DFT results

| formula | symmetry | theory | electron effective mass [mₑ] | measured |
|---|---|---|---|---|
| lonsdaleite (carbon) | - | DFT (LDA) | 0.37 | C (diamond, Fd-3m): electron mass = 0.386 m_e (single crystal, conductivity, time-resolved cyclotron resonance) |
| LaLuAl2O6 | P-3m1 | DFT-PBE | 0.39 | - |